Computed values

rVV10 gives FI₂KSn [P2₁/m, monoclinic] a lowest q = 0 optical phonon frequency ν_opt (minus sign if imaginary) of 32.63 cm-1.
r2SCAN gives Cd₂OTe [I4̄2d, tetragonal] a lowest q = 0 optical phonon frequency ν_opt (minus sign if imaginary) of 42.04 cm-1.